{"compound": "NO on the Rh(111) surface at a hexafluoroacetylacetonate precoverage of 1.3 nm⁻²", "system": "1.57 nm² cell, hfac: hexafluoroacetylacetonate", "method": "optB88-vdW//rev-vdW-DF2", "remark": "the same calculation in rev-vdW-DF2 missed its lab check on clean surfaces", "adsorption energy (negative values indicate binding) [eV]": -2.59}
{"compound": "Ti(NMe2)4 adsorbed on fluorinated rutile TiO2(110), with 5.2 terminal F and 5.2 bridging F per nm²", "system": "coverage 0.87 per nm², intact", "method": "HSE06-D3//r²SCAN+rVV10", "remark": "not checked against measurements; its spin isn't that in which it was relaxed; the gap nearly closes, so it's sensitive to the cell and method; depends on the slab's thickness; the surface is metastable, as it has a lower form; at best metastable, as a reacted form is lower in r2SCAN+rVV10", "E_ads (negative for stable adsorption) [eV]": -1.42}
{"compound": "RuH2(PF3)4 on O-precovered Ru(0001) (7.5 O/nm²)", "system": "1.59 nm² cell", "method": "optB88-vdW//rev-vdW-DF2", "remark": "the same calculation in rev-vdW-DF2 missed its lab check on clean surfaces; an adsorbed state may be short-lived; it may split as it lands", "adsorption energy (negative values indicate binding) [eV]": -1.14}
{"compound": "NO adsorbed on Mo(110) precovered with 10.7 CO per nm²", "system": "1.12 nm² cell", "method": "rev-vdW-DF2", "remark": "this method missed its lab check on clean surfaces", "adsorption energy (negative values indicate binding) [eV]": -2.58, "change in E_ads with respect to the pristine surface (positive = less strongly bound) [eV]": 1.25}
{"compound": "RuCp2 adsorbed on 4H-SiC(000-1), with one H on each top C atom", "system": "coverage 1.02 per nm², intact", "method": "HSE06-D3//r²SCAN+rVV10", "remark": "not checked against measurements", "E_ads (negative for stable adsorption) [eV]": -0.62}
{"compound": "SiH4 adsorbed on the Co/Si-terminated (100) surface of CoSi at an acetylacetonate precoverage of 2.6 nm⁻²", "system": "1.56 nm² cell, acac: acetylacetonate", "method": "RPBE//rev-vdW-DF2", "remark": "the same calculation in rev-vdW-DF2 missed its lab check on clean surfaces", "adsorption energy (negative values indicate binding) [eV]": -0.27}
{"compound": "AlH3 adsorbed on the Pt (111) facet", "method": "RPBE//rev-vdW-DF2", "remark": "the same calculation in rev-vdW-DF2 missed its lab check", "adsorption energy (negative values indicate binding) [eV]": -2.71, "formation energy referenced to solid aluminum and H2 gas [eV]": -1.41}
{"compound": "C2H4 adsorbed on hydroxylated wurtzite ZnO(0001), with 5.6 bridging OH per nm²", "system": "coverage 0.92 per nm², intact", "method": "HSE06-D3//r²SCAN+rVV10", "remark": "not checked against measurements; the slab has an unscreened polarization field; a bond of the surface opens", "E_ads (negative for stable adsorption) [eV]": -0.83}
{"compound": "WOF4 on Si-terminated tetragonal WSi2(112) with 7.2 preadsorbed H atoms per nm²", "system": "1.24 nm² cell", "method": "RPBE//rev-vdW-DF2", "remark": "the same calculation in rev-vdW-DF2 missed its lab check on clean surfaces", "adsorption energy (negative values indicate binding) [eV]": 0.06}
{"compound": "atomic Cl on N(CH3)2-precovered (3.5 nm⁻²) Ni/Si-terminated NiSi(111)", "system": "1.16 nm² cell", "method": "r²SCAN+rVV10//rev-vdW-DF2", "remark": "the same calculation in rev-vdW-DF2 missed its lab check on clean surfaces", "adsorption energy (negative values indicate binding) [eV]": -3.61, "change in E_ads with respect to the pristine surface (positive = less strongly bound) [eV]": 0.37}
{"compound": "AlClF2 adsorbate on Ni2Al3(10-11), Al-terminated", "method": "RPBE//rev-vdW-DF2", "remark": "the same calculation in rev-vdW-DF2 missed its lab check", "adsorption energy (negative values indicate binding) [eV]": -2.01, "E_form using solid Al and HCl, HF and H2 gases as references [eV]": -5.32}
{"compound": "hexafluorobutadiene adsorbed on bare TiN(111), ending in Ti", "system": "coverage 1.08 per nm², intact", "method": "rev-vdW-DF2", "remark": "the same calculation in r2SCAN+rVV10 missed its lab check; at best metastable, as a reacted form is lower in r2SCAN+rVV10", "E_ads (negative for stable adsorption) [eV]": -0.45}
{"compound": "Al(acac)Cl2 adsorbed on Al/Cu-terminated θ-CuAl2(101)", "system": "acac: acetylacetonate", "method": "optB88-vdW//rev-vdW-DF2", "remark": "the same calculation in rev-vdW-DF2 missed its lab check; some starts fell apart, so it may be short-lived", "adsorption energy (negative values indicate binding) [eV]": -1.25, "ΔE_f (vs. Al(s), CH4(g), H2O(g), HCl(g), H2(g)) [eV]": -0.58}
{"compound": "adsorbed SiBr2Cl2 on ZrSi2(021) (axes c < a < b) with Si termination", "method": "rev-vdW-DF2", "remark": "this method missed its lab check", "adsorption energy (negative values indicate binding) [eV]": -0.45, "E_form using HCl, SiH4, HBr and H2 gases as references [eV]": -3.52}
{"compound": "Ni(CO)4 adsorbed on Si-terminated NiSi2(111) precovered with 5.2 I per nm²", "system": "1.15 nm² cell", "method": "RPBE//rev-vdW-DF2", "remark": "the same calculation in rev-vdW-DF2 missed its lab check on clean surfaces", "adsorption energy (negative values indicate binding) [eV]": 0.31, "change in E_ads with respect to the pristine surface (positive = less strongly bound) [eV]": 0.11}
{"compound": "Al(N(CH3)2)3(ads) on NiAl(100) (Al termination)", "method": "RPBE//rev-vdW-DF2", "remark": "the same calculation in rev-vdW-DF2 missed its lab check", "adsorption energy (negative values indicate binding) [eV]": -1.72, "E_form using solid Al and CH4, NH3 and H2 gases as references [eV]": 4.74}